Calculated properties

Calculations on a Ga atom (with a share of the trapped electrons; neighbours O at 1.91, 1.93 and 1.94 Å; nearest metal Zn at 2.54 Å; 1.44 Å from the defect) at an O vacancy with one H 2.1 Å away (charge -1; as H on metal; the missing O was bonded to 1 Ga and 2 Zn; the metals nearest to the vacant site are Ga at 1.4 Å, Zn at 1.7 Å, Zn at 1.7 Å, Zn at 2.9 Å and Ga at 3.2 Å) in amorphous Ga-Zn oxide (Ga:Zn = 1:5) with r²SCAN ΔSCF (remark: not checked against measurements; a learned potential made the glass; metals trap two of the electrons, and in HSE06 such forms are almost never as stable as charge +1; without the cell's charged background, about 0.2 eV higher per unit of positive charge) yield a Ga 2p binding energy relative to the average for gallium in the defect-free film of -0.35 eV.

Calculations on a vacancy on the Ga sublattice neighboring a Si dopant on an As site (VGa–SiAs) in zinc-blende GaAs [F-43m] (charge -1, spin 1/2, about Cs symmetry, nucleus: Ga with 4 As at 2.45 to 2.48 Å, 6.04 Å from the atom with the most spin, mean of 2 alike) with r²SCAN on HSE06 geometries (remark: this charge is never the stable one) yield a net spin within the atom's Voronoi cell of 0.018 electrons.

Calculations on Ge on Si's site next to S on O's site in α-quartz SiO2 [P3221] (charge -1, spin 1/2, about C1 symmetry, nucleus: O with 2 Si at 1.61 Å, 3.42 Å from the atom with the most spin) with HSE06 (remark: a lower, rearranged state exists) yield a p-projected spin magnetization within the atom's PAW sphere of 0.003 electrons.

With PBEsol, we obtain for a single Au adatom on Ti(0001) under 1.5% of biaxial compression (remark: not checked against measurements; the program warned about an electronic state) an Ed (hopping, easiest direction) of 0.100 eV.

With r²SCAN on r²SCAN+rVV10 geometries, we obtain for one He atom in amorphous MgAl2O4 network (at one cell's bottleneck, in a ring of 3 Al, 1 Mg and 4 O atoms, centred 1.68 Å from the nearest atom of the undisturbed glass, closest contact He to Al 1.93 Å) (remark: not checked against measurements; a learned potential made the glass) a gas permeation barrier, taken as the maximum insertion energy along the easiest path through the glass with respect to the free gas of 1.60 eV and an ETS − E_min for diffusion (TS: highest point of the easiest path through the glass, min: lowest-energy site) of 1.27 eV.

With r²SCAN+rVV10, we obtain for the etch step (*N)2(*NH)GaF → the surface without it + GaF(g) (GaF leaving; once the site has reacted with 1 HF) on adsorbate-free GaN(10-10) (0.99 nm² supercell) (remark: it's only for a move to another site; the saddle may be that of another motion; charges from the smooth valence density) a q_Bader(reacting Ga) at the TS of 1.70 e.

Calculations on the gas-phase reaction of RhCl(CO) with Cl2 giving the oxidative-addition product RhCl3(CO) with ωB97M-V on a saddle from the learned potential OrbMol-v2 (remark: not checked against measurements; DFT didn't confirm this saddle) yield a transition-state electronic energy relative to the separated reactants, triplet path of 15.8 kJ mol⁻¹.

Calculations on a Pd dopant on a Zr site (PdZr) in monoclinic ZrO2 (defect charge -1, electron spin 1/2, point symmetry ~C1) with HSE06 yield an integrated spin density summed over all O sites of 0.31 electrons, an integrated spin density summed over all Pd sites of 0.67 electrons and an integrated spin density summed over all Zr sites of 0.02 electrons.